Mo3SnS6Se2 [P3m1, No. 156], P(S) (site 2 of 6), substitution level 1/18 by r2SCAN+rVV10 -> a 3.321 Å, c-axis lattice parameter 24.60 Å, average distance from the dopant site to its 3 nearest neighbors 2.436 Å, relative variation of the volume per atom -0.877 %